Formula, Symmetry, System, Functional, Mean radial shift ⟨Δr⟩ of the defect's first neighbours (negative if inward) [angstrom], max. displacement of host atoms [angstrom]
tin carbide, P6₃mc, "neutral missing carbon atom (site 1 of 2), 32 atoms per supercell", GGA-PBEsol, -0.065, 0.109
Ta₃CN₂, R32, "neutral missing nitrogen atom, 24 atoms per supercell", r²SCAN, 0.024, 0.031